| Formula | Space group | Functional | Colour CIELAB (L*) | Colour CIELAB (a*) | Colour CIELAB (b*) | Colour CIELAB (C*) |
|---|---|---|---|---|---|---|
| BaAgAuZn | R3m, rhombohedral | r2SCAN | 84 | -2 | 7 | 7 |
| Y6CuSe3S2 | C2/m, monoclinic | r2SCAN | 67 | 4 | 21 | 21 |
| La2Pt6AlB | I4mm, tetragonal | r2SCAN | 79 | 2 | 2 | 3 |
| FeCo | Fd-3m, cubic | r2SCAN | 81 | 1 | 5 | 5 |